Relaxed structures from a DFT study of the aqueous cleavage of the In-P bond of In(OH)2(H2O)-PH2 (a cluster model of InP) by HF; 3 further explicit waters

They can include metastable forms and fragments. Learned potentials proposed many of the starting structures.

An intermediate (1 F, 13 H, 1 In, 6 O and 1 P atoms, singlet), relaxed in B3LYP-D4 in a continuum of water:
22
pbc="F F F"
O -0.158 -1.203 0.669
In -0.915 -0.091 -1.134
O -0.255 1.867 -0.851
O 2.37 -0.28 0.764
P -1.788 -1.422 -3.071
F -2.695 0.303 0.023
O 1.674 2.29 0.904
O 1.404 -0.391 -1.786
O -2.057 -0.446 2.434
H 0.779 -0.948 0.871
H -1.017 2.424 -0.628
H 2.233 0.694 0.932
H 3.175 -0.547 1.231
H -2.673 -2.176 -2.252
H -0.736 -2.376 -2.987
H -1.843 0.322 2.984
H -0.711 -0.978 1.464
H 0.909 2.16 0.262
H 1.262 2.542 1.745
H 1.948 -0.416 -0.961
H 1.526 -1.258 -2.203
H -2.431 -0.071 1.591

The products' complex (1 F, 13 H, 1 In, 6 O and 1 P atoms, singlet), relaxed in B3LYP-D4 in a continuum of water:
22
pbc="F F F"
O 1.04 0.872 2.671
In 0.392 0.454 0.745
O 2.01 1.84 -0.158
O 2.049 -1.213 0.876
P -3.691 -0.97 -0.494
F -1.08 1.925 0.572
O -1.083 -1.122 1.596
O 2.044 0.68 -2.57
O 0.114 -0.403 -1.147
H 0.514 1.605 3.024
H 2.218 1.498 -1.073
H 2.812 -0.953 1.418
H 2.418 -1.451 0.009
H -3.317 -0.404 -1.738
H -4.781 -0.095 -0.257
H -1.91 -1.158 1.062
H -4.465 -2.026 -1.038
H -1.366 -0.913 2.502
H 2.843 1.821 0.339
H 2.731 0.015 -2.729
H 1.281 0.184 -2.139
H -0.773 -0.187 -1.473
